According to r2SCAN meta-GGA, Au6Sn2Ge (space group C2/m) has a closest Au–Ge contact distance of 2.53 Å and a closest Au–Sn contact distance of 2.75 Å. According to r2SCAN+rVV10 shifted to the HSE06 gap, RbErMgCl6 (space group P-31c) (remark: 4f levels left out) has a direct absorption edge (α = 1 μm⁻¹) of 6.98 eV, a calculated blueshift of the absorption onset from the bandgap of 0.04 eV, a direct absorption edge (α = 10 μm⁻¹) of 7.07 eV, a direct optical absorption coefficient α at λ = 589 nm of 0.00 per μm and a maximum theoretical PV efficiency for a 0.5-micrometer-thick absorber (direct absorption only) of 0.0 %. According to r2SCAN + SOC, Ag2AlBSe4 (space group I-4) has a spin-splitting energy ΔE (VB) of 21 meV and a conduction band spin-splitting energy of 0.00 meV. According to r2SCAN+rVV10, Ca2EuSbBr3 (space group P4/mmm) has an effective mass of electrons of 0.43 m_e. According to r2SCAN+U, vanadium(III) phosphate (VPO4) (space group Pnma) has a Vzz at the V nucleus of 9.51 ×10²¹ V/m², a ηQ(V) of 0.35, a V quadrupolar coupling constant CQ (absolute value) of 12.0 MHz, a frequency of the uppermost V NQR line of 2.53 MHz, a Vzz at the P nucleus of 0.98 ×10²¹ V/m² and a ηQ(P) of 0.43. According to r2SCAN+U, YbV(AsO4)2 (space group C2/m) has a magnetic moment per atom of 0.08 Bohr magnetons per atom. At the r2SCAN meta-GGA level, MgTaPd2 (space group P4/mmm) shows an Im ε_inter at ħω = 3 eV of 9.5 and an Im ε_inter at ħω = 5 eV of 8.5. At the r2SCAN meta-GGA level, La3Ni2Zn7 (space group R-3m) shows an electron occupation of the 3d subshell per zinc atom of 9.9 and an occupied Zn 3d band center relative to the Fermi level of -7.36 eV.